{"formula": "γ-silicon nitride", "sg": "Fd-3m, No. 227", "xc": "vdW-DF2", "E − E(P63/m) [meV atom⁻¹]": 250.2}